DFT results

## ordered Ge0.5Si0.5O2 [Cmmm], at the lattice parameters of SnSiO4
PBEsol+U results
hole effective mass m_h* harmonically averaged over directions: 1.402 m0

## Ga2InN3 [Cm], biaxial ε_∥ = +2%, (100) plane
GLLB-SC results
hole effective mass m_h* harmonically averaged over directions: 0.290 m0

## Mg3ZnO4 [C2/m], -3.6% biaxial strain in the (001) plane, other dimensions held
vdW-DF-C09 results
remark: doubtful
hole effective mass m_h* harmonically averaged over directions: 1.481 m0

## ordered Hf0.5Zr0.5O2 [Pc], uniaxial strain ∥ [001]: +1%
DFT-LDA results
hole effective mass m_h* harmonically averaged over directions: 1.843 m0

## ordered InTe0.125S0.125Se0.75 [R3m], biaxial ε_∥ = -2%, (0001) plane
r2SCAN+D3(BJ) results
hole effective mass m_h* harmonically averaged over directions: 0.265 m0

## WSnLi2O6 [R3]
LAK results
hole effective mass m_h* harmonically averaged over directions: 2.601 m0

## ZnLiP [F-43m], uniaxial strain ∥ [110]: +1.5%
WC results
hole effective mass m_h* harmonically averaged over directions: 0.219 m0

## SnTiPb2O6 [P4/mmm]
DFT-LDA results
hole effective mass m_h* harmonically averaged over directions: 0.459 m0

## ordered Mg0.2Zn0.8O [I-4], biaxial ε_∥ = +2%, (001) plane
GGA-PBEsol results
hole effective mass m_h* harmonically averaged over directions: 0.533 m0
strain energy: 2.618 meV atom⁻¹
mean in-plane stress σ_∥ (positive = tensile): 1.777 GPa

## In2Sc2YN5 [Immm], +2% biaxial strain in (100), no Poisson relaxation
GGA-PBEsol results
hole effective mass m_h* harmonically averaged over directions: 0.426 m0
strain energy: 12.92 meV atom⁻¹
mean in-plane stress σ_∥ (positive = tensile): 8.245 GPa

## ordered W0.5Mo0.5S0.25Se1.75 [P3m1], -1.5% biaxial strain in (0001), no Poisson relaxation
GFN1-xTB (tight binding) results
hole effective mass m_h* harmonically averaged over directions: 1.307 m0
strain energy: 5.022 meV atom⁻¹
mean in-plane stress σ_∥ (positive = tensile): -2.899 GPa

## LiSbO3 [R-3], at the lattice parameters of LiBiO3
optB86b-vdW results
hole effective mass m_h* harmonically averaged over directions: 3.708 m0